Formula; Symmetry; Theory; Volume [Å³ per atom]
KAgVF7; Imma; r²SCAN+U; 17.5
rhombohedral BaSrAsI; R3m, #160; r2SCAN meta-GGA; 39.1